First-principles data

According to r²SCAN, Cu2SnTeSe2 (Imm2) has a formation energy of -0.3 eV/atom.
According to r2SCAN+rVV10, RbHfSe2 (P-3m1) has a formation energy of -1.4 eV/atom.